## monoclinic WMo3S4Se4 (Pm, no. 6), -3% isotropic strain within the (001) plane
PBE+D3(BJ) results
distance from selenium to the furthest atom in its first coordination sphere: 2.518 Å
ε⊥ (normal to the (001) plane): 1.214 %

## trigonal HfReS2Se2 (P3m1, no. 156), +3% biaxial strain parallel to (0001), zero out-of-plane strain
rev-vdW-DF2 results
D(E) averaged from about 0.2 eV below to about 0.2 eV above EF: 0.482 states/eV per atom
elastic strain energy: 24.63 meV/atom
direction-averaged in-plane stress σip (positive for tension): 6.096 GPa

## rhombohedral In5P2As2Sb (R3m, no. 160)
PET-OMAD-S (machine-learned potential) results
Hill-averaged shear modulus GH: 24.81 GPa
aggregate Young's modulus Y (VRH): 64.49 GPa
elastic tensor component C11: 89.85 GPa
elastic tensor component C12: 37.15 GPa
elastic tensor component C13: 31.93 GPa
elastic tensor component C33: 101.7 GPa

## MnFe2Ni (P4/mmm)
DFT-LDA results
remark: doubtful
average volume per atom: 10.0 A^3/atom